r2SCAN+rVV10 predicts that ordered In2Se0.5S0.5 in P-3m1 has a heat of formation of -0.41 eV atom⁻¹.
As measured, NbCo2 (Fd-3m) has a formation enthalpy of -13.7 kcal/mol (298 K). r²SCAN predicts that NbCo2 in I41/amd (remark: doubtful: it includes the strain energy of another functional's geometry) has a heat of formation of 0.00 eV atom⁻¹.
PET-OMat-S (machine-learned potential) gives Cr5Mn in Cmmm a heat of formation of 0.01 eV atom⁻¹.
BEEF-vdW predicts that BaPtAs2 in Cmcm (remark: doubtful: it includes the strain energy of another functional's geometry) has a heat of formation of -0.81 eV atom⁻¹.
r²SCAN gives Ca3RhCu in P21/m a heat of formation of -0.24 eV atom⁻¹.
r2SCAN+SOC gives La2SbTe in Cmme a heat of formation of -1.73 eV atom⁻¹.
SevenNet-0 (machine-learned potential) predicts that Ba2ZrS2Te2 in I4/mmm has a heat of formation of -1.75 eV atom⁻¹.
PET-OMAD-S (machine-learned potential) predicts that Ti2AuAg in Pmma has a heat of formation of -0.28 eV atom⁻¹.